r2SCAN meta-GGA gives Ca₅Pd [P-62m, #189] (remark: without LO-TO splitting) a highest phonon wavenumber at q = 0 (without LO–TO splitting) of 207 cm^-1. HSE06 hybrid DFT predicts that Nb₂IrPt₅ [I4/mmm, #139] has a D(E) averaged from about 0.2 eV below to about 0.2 eV above E_F of 0.724 states/eV per atom. HSE06 hybrid DFT predicts that As2Al2N3P [Pmm2] has a D(E) averaged from about 0.2 eV below to about 0.2 eV above E_F of 0.017 states/eV per atom. rVV10 gives ordered In₀.₇₅Ga₀.₂₅Se₀.₅S₀.₅ [R3m, #160] a lowest zone-center optical phonon frequency (negative if imaginary) of 20.59 cm^-1. r2SCAN meta-GGA predicts that ZnSc₄Zr [P4/mmm, #123] has a ρ_calc of 4.112 g cm⁻³, an average nearest-neighbor distance ⟨d_NN⟩ of 3.023 Å, a lattice parameter a of 3.265 Å, a lattice parameter c of 12.75 Å and a mean bond length between the Zn site and its 12 nearest neighbours of 2.995 Å. DFT (PBEsol) gives ordered BaMg₂PSb₀.₅As₀.₅ [I4mm, #107] an enthalpy of formation of -0.82 eV per atom. EAM (force field) predicts that γ′-Ni₃Al [Pm-3m, #221] (+2.4% equibiaxial strain in (110)) has a volume per atom of 11.4 Å^3/atom. HSE06 hybrid DFT gives scheelite-type HfSiO₄ [I4₁/a, #88] (+1.2% equibiaxial strain in (110)) a computed bandgap energy of 6.63 eV. In the lab, unstrained HfSiO4 (amorphous) shows a band gap of 6.0 eV.